Computed values

## Hf5Fe2Cu (P4/mmm)
r2SCAN results
formation energy: -0.08 eV/atom